Ti₂Co₃Al (R3̄m, no. 166) | DFT (PBEsol) | elastic constant C33: 341.4 GPa | elastic constant C44: 80.70 GPa | Poisson's ratio (Voigt–Reuss–Hill average): 0.277 | longitudinal wave velocity of the polycrystalline aggregate: 7.078 km s⁻¹ | vt (polycrystal): 3.929 km s⁻¹ | Debye temperature ΘD from the average sound velocity: 562.5 K
RbScC₂O₆ (R3̄, no. 148) | DFT (PBEsol) | elastic constant C33: 34.01 GPa | elastic constant C44: 13.81 GPa | Poisson's ratio (Voigt–Reuss–Hill average): 0.288 | longitudinal wave velocity of the polycrystalline aggregate: 4.961 km s⁻¹ | vt (polycrystal): 2.705 km s⁻¹ | Debye temperature ΘD from the average sound velocity: 376.9 K
KPbSb (P6₃mc, no. 186) | DFT (LDA) | elastic constant C33: 28.81 GPa | elastic constant C44: 15.42 GPa | Poisson's ratio (Voigt–Reuss–Hill average): 0.256 | longitudinal wave velocity of the polycrystalline aggregate: 2.689 km s⁻¹ | vt (polycrystal): 1.539 km s⁻¹ | Debye temperature ΘD from the average sound velocity: 155.8 K
HfPd6Zn (P4/mmm) | DFT (PBEsol) | elastic constant C33: 232.9 GPa | elastic constant C44: 100.8 GPa | Poisson's ratio (Voigt–Reuss–Hill average): 0.342 | longitudinal wave velocity of the polycrystalline aggregate: 4.759 km s⁻¹ | vt (polycrystal): 2.330 km s⁻¹ | Debye temperature ΘD from the average sound velocity: 316.8 K
Mg₃ZnSi₂O₈ (R3̄m, no. 166) | DFT (PBEsol) | elastic constant C33: 343.7 GPa | elastic constant C44: 104.5 GPa | Poisson's ratio (Voigt–Reuss–Hill average): 0.258 | longitudinal wave velocity of the polycrystalline aggregate: 9.045 km s⁻¹ | vt (polycrystal): 5.164 km s⁻¹ | Debye temperature ΘD from the average sound velocity: 807.3 K
Sc₄InGaC₂ (P6̄m2, no. 187) | DFT (PBEsol) | elastic constant C33: 187.2 GPa | elastic constant C44: 44.65 GPa | Poisson's ratio (Voigt–Reuss–Hill average): 0.242 | longitudinal wave velocity of the polycrystalline aggregate: 6.019 km s⁻¹ | vt (polycrystal): 3.510 km s⁻¹ | Debye temperature ΘD from the average sound velocity: 447.2 K
Mg₃Sc₂Os (P4/mmm, no. 123) | DFT (PBEsol) | elastic constant C33: 56.37 GPa | elastic constant C44: 52.01 GPa | Poisson's ratio (Voigt–Reuss–Hill average): 0.248 | longitudinal wave velocity of the polycrystalline aggregate: 4.762 km s⁻¹ | vt (polycrystal): 2.756 km s⁻¹ | Debye temperature ΘD from the average sound velocity: 331.9 K
Sc₂CoAl₈ (P4/mmm, no. 123) | DFT (PBEsol) | elastic constant C33: 200.3 GPa | elastic constant C44: 75.61 GPa | Poisson's ratio (Voigt–Reuss–Hill average): 0.203 | longitudinal wave velocity of the polycrystalline aggregate: 7.658 km s⁻¹ | vt (polycrystal): 4.675 km s⁻¹ | Debye temperature ΘD from the average sound velocity: 607.2 K
Ca2LaS3 (P-3m1) | DFT (PBEsol) | elastic constant C33: 110.7 GPa | elastic constant C44: 56.51 GPa | Poisson's ratio (Voigt–Reuss–Hill average): 0.245 | longitudinal wave velocity of the polycrystalline aggregate: 5.748 km s⁻¹ | vt (polycrystal): 3.338 km s⁻¹ | Debye temperature ΘD from the average sound velocity: 387.7 K
LaIrGa₃ (I4mm, no. 107) | DFT (PBEsol) | elastic constant C33: 159.4 GPa | elastic constant C44: 33.88 GPa | free-carrier plasma energy averaged over all directions: 4.850 eV | free-carrier plasma energy in the ab plane: 5.306 eV | ħω_p,c: 3.775 eV | direction-averaged ρλ: 12.21 10⁻¹⁶ Ω m²
BaMgSb (I4/mmm, no. 139) | DFT (PBEsol) | elastic constant C33: 70.02 GPa | elastic constant C44: 16.22 GPa | Poisson's ratio (Voigt–Reuss–Hill average): 0.227 | longitudinal wave velocity of the polycrystalline aggregate: 3.651 km s⁻¹ | vt (polycrystal): 2.170 km s⁻¹ | Debye temperature ΘD from the average sound velocity: 226.2 K
indium orthoarsenate (I4₁/a, no. 88) | DFT (PBEsol) | elastic constant C33: 169.8 GPa | elastic constant C44: 36.50 GPa | Poisson's ratio (Voigt–Reuss–Hill average): 0.353 | longitudinal wave velocity of the polycrystalline aggregate: 5.931 km s⁻¹ | vt (polycrystal): 2.824 km s⁻¹ | Debye temperature ΘD from the average sound velocity: 426.1 K
AuInGa₂ (P4/mmm, no. 123) | DFT (PBEsol) | elastic constant C33: 92.50 GPa | elastic constant C44: 8.42 GPa | free-carrier plasma energy averaged over all directions: 8.826 eV | free-carrier plasma energy in the ab plane: 8.954 eV | ħω_p,c: 8.567 eV | direction-averaged ρλ: 7.920 10⁻¹⁶ Ω m²
HfNbSi₂C₄ (P3m1, no. 156) | hybrid DFT (HSE06) | elastic constant C33: 382.2 GPa | elastic constant C44: 24.75 GPa | Poisson's ratio (Voigt–Reuss–Hill average): 0.368
BaCaCd₂Ag₂ (P3̄m1, no. 164) | hybrid DFT (HSE06) | elastic constant C33: 35.78 GPa | elastic constant C44: 12.10 GPa | Poisson's ratio (Voigt–Reuss–Hill average): 0.319 | longitudinal wave velocity of the polycrystalline aggregate: 2.913 km s⁻¹ | vt (polycrystal): 1.501 km s⁻¹ | Debye temperature ΘD from the average sound velocity: 162.8 K
BaLuB₂O₆ (R3̄, no. 148) | DFT (r2SCAN) | elastic constant C33: 76.25 GPa | elastic constant C44: 23.66 GPa | Poisson's ratio (Voigt–Reuss–Hill average): 0.332 | longitudinal wave velocity of the polycrystalline aggregate: 4.806 km s⁻¹ | vt (polycrystal): 2.410 km s⁻¹ | Debye temperature ΘD from the average sound velocity: 335.1 K